Simulation summary

a (001)-oriented intermetallic Ti$_3$MoPt surface in Cmcm, no. 63 (8.8 Å film) was studied in PBEsol, where its surface energy γ equals 2.35 J m⁻².

Within BEEF-vdW, a (100)-oriented intermetallic Y$_2$Pt$_2$Bi surface in P4/mbm, no. 127 (7.9 Å film) (remark: doubtful: it includes the strain energy of another functional's geometry) is found to have a surface energy γ of 1.14 J m⁻².

a (001)-oriented V surface in Fd$\bar{3}$m, no. 227 (4.6 Å film) was studied in r²SCAN, where its surface energy γ equals 2.95 J m⁻². When V (bcc, Im-3m) is measured, the mean surface energy is 2.5 J/m².

a (10$\bar{1}$0)-oriented intermetallic NbW$_2$ surface in P$\bar{3}$m1, no. 164 (7.8 Å film) was studied in PBEsol, where its surface energy γ equals 3.51 J m⁻².